Calculated properties

| crystal | space group | method | result |
|---|---|---|---|
| B1 Ge2 Ru2 Sr1 | #123 | r2SCAN | out-of-plane (c-axis) ρλ product 17.79 10⁻¹⁶ Ω m² |
| Br1 Cs2 Fr1 I2 | #8 | HSE06 | theoretical VBM–CBM gap 4.74 eV |